Crystal & Space group & Case & Functional & Result & experiment \\
\hline
triclinic Na$_3$B$_7$O$_{12}$ & P$\bar{1}$, triclinic & - & r2SCAN meta-GGA & phononic thermal conductivity κ$_{ph}$ parallel to the crystallographic a axis at 300 K from the BTE at the r2SCAN level 1.73 W/(m K); lattice thermal cond. κ$_{latt}$ ∥ b (T = 300 K, r2SCAN, Boltzmann eq.) 1.92 W/(m K); lattice thermal conductivity along [001] at 300 K obtained by solving the BTE with r2SCAN force constants 1.90 W/(m K); phonon mean free path at which the normalized cumulative κ$_L$ reaches 0.5 (BTE with r2SCAN, T = 300 K) 8.1 nm; mean κ$_{lat}$ at 300 K with no phonon–isotope scattering (r2SCAN phonon BTE) 1.85 W/(m K); relative weight of four-phonon processes in the scattering of heat-conducting phonons at 300 K (r2SCAN Boltzmann transport) 16.9 % & - \\
trigonal LuAgTe$_2$ & P3m1, trigonal & - & r²SCANh & enthalpy of formation -1.05 eV per atom & - \\
monoclinic hafnium triselenide & P2$_1$/m, monoclinic & - & r²SCAN+rVV10 & lattice thermal conductivity along the most conductive direction at 300 K (BTE, r2SCAN) 8.01 W/(m K) & - \\
cubic ordered Sn$_{0.25}$Si$_{0.75}$ & Pm$\bar{3}$m, cubic & - & r2SCAN meta-GGA & bulk modulus 69 GPa & - \\
triclinic RbMnO$_2$ & P$\bar{1}$, triclinic & - & r2SCAN meta-GGA & largest local moment 3.11 Bohr magnetons; magnetisation μ$_{0M}$ 0.00 T; ferromagnetic stabilization energy relative to the lowest competing magnetic order -83 meV per magnetic atom & - \\
orthorhombic CuCdVO$_4$ & Cmcm, orthorhombic & - & r²SCAN+U+rVV10 & volumetric mass density 5.57 g/cm^3; decomposition energy ΔE$_d$ (compound minus competing phases) 9 meV/atom & - \\
monoclinic Sr$_2$Ag$_3$Al & Cm, monoclinic & - & r2SCAN meta-GGA & enthalpy of formation -0.27 eV per atom & - \\
hexagonal Zr$_2$Al$_3$C$_4$ & P6$_3$/mmc, hexagonal & - & r2SCAN meta-GGA & volumetric mass density 4.79 g/cm^3; decomposition energy ΔE$_d$ (compound minus competing phases) -8 meV/atom; atomisation energy per atom 6.45 eV per atom; Fermi-level density of states 0.10 per eV per atom & Zr2Al3C4 (P63mc): density 4.73 g/cm³ (ceramic) \\
tetragonal Ba$_2$In$_7$Ge & P$\bar{4}$m2, tetragonal & - & r2SCAN meta-GGA & volumetric mass density 6.45 g/cm^3; decomposition energy ΔE$_d$ (compound minus competing phases) 23 meV/atom; atomisation energy per atom 2.95 eV per atom; Fermi-level density of states 0.26 per eV per atom & - \\
monoclinic Cu$_2$ZnSnTe$_2$S$_2$ & C2, monoclinic & - & HSE06 hybrid DFT & mean atomic volume 24.2 Å³/atom & - \\
triclinic AgGe$_2$Te$_3$ & P$\bar{1}$, triclinic & - & HSE06 hybrid DFT & calculated band-gap energy 0.71 eV & - \\
(221) cubic Ti$_6$IrGa surface & Pm$\bar{3}$, cubic & - & DFT-LDA & WF 3.89 eV & - \\
Ni3InGa2 & P6/mmm & (10-10) surface, no spin & DFT (PBEsol) & specific surface energy 1.58 J/m² & - \\
chalcopyrite In$_{0.5}$Ga$_{0.5}$P & - & - & HSE06 hybrid DFT & calculated band-gap energy 1.96 eV & In0.5Ga0.5P (alloy, F-43m): band gap 1.9 eV (298 K, direct, random alloy (disordered Ga/In)) \\
orthorhombic Mg$_2$TaN$_3$ & Cmc2$_1$, orthorhombic & temperature: 300, mass of: Mg, mass: 65.4 & Boltzmann equation in the hybrid HSE06, with Mg's mass set to 65.4 & κ$_C$/(κ$_P$ + κ$_C$) at T = 300 K (phonon BTE, HSE06, mass substitution on one element) 0.65 %; 4ph share of the total scattering rate of heat-carrying phonons at 300 K (HSE06 phonon BTE, mass substitution on one element) 3.3 %; phonon mean free path at 50% cumulative lattice thermal conductivity at 300 K (BTE, HSE06, one element's mass changed) 125.4 nm; HSE06 phonon BTE thermal conductivity in the a direction at 300 K with a modified mass for one atomic species 29.66 W/(m K); BTE-calculated LTC along the b axis at 300 K using the HSE06 hybrid functional with one element assigned a different mass 30.49 W/(m K); c-axis κ$_L$ at 300 K (HSE06, phonon BTE, one element's mass modified) 35.89 W/(m K) & - \\
rhombohedral Ti$_5$Al$_2$C$_2$N & R$\bar{3}$m, rhombohedral & - & r2SCAN meta-GGA & total magnetic moment per atom 0.00 μ_B/atom & - \\